Computed values

clean Si(100)-p(2×2) (buckled dimers) + 3.4 HF/nm², recoil ejection of F from the surface, single trajectory, topmost F bonded to 1 surface Si atom and given 6.819 eV of kinetic energy along the outward normal, 1.18 nm² supercell, T = 0 K by r2SCAN molecular dynamics -> largest force drawing F back toward the surface 3.95 eV/Å, height of the F atom above its initial position when the force peaks 0.53 Å, angle between the flight direction and the surface normal as the F comes clear 18 deg, lateral kinetic energy of the F atom as it clears the surface 0.08 eV, lattice kinetic energy as the departing F atom clears the slab 0.32 eV, maximum slab-atom displacement d_max as the F clears the surface 0.44 Å